{"formula": "cubic In2O3", "case": "pair made of an O-site vacancy and Mg replacing In (V_O–Mg_In), charge +2, spin 1/2, on the In site with 6 O at a mean 2.19 Å, about C1 symmetry, nucleus: In with 6 O at 2.11 to 2.27 Å, 2.27 Å from the atom with the most spin", "xc": "HSE06 hybrid DFT", "¹¹⁵In nuclear quadrupole coupling constant [MHz]": 170, "η": 0.58, "Voronoi spin population of the atom [electrons]": -0.005, "site-projected net spin of s character (PAW sphere) [electrons]": -0.003, "integrated p spin density inside the atomic PAW sphere [electrons]": -0.004}